DFT results

We ran TPSS on a tin-for-indium substitution (next to 3 As and 1 Sb) in InAl₂As₂Sb (space group Pm) (substitution level 1/4) (remark: doubtful: it includes the strain energy of another functional's geometry) and found that its energy of substitution is 0.79 eV.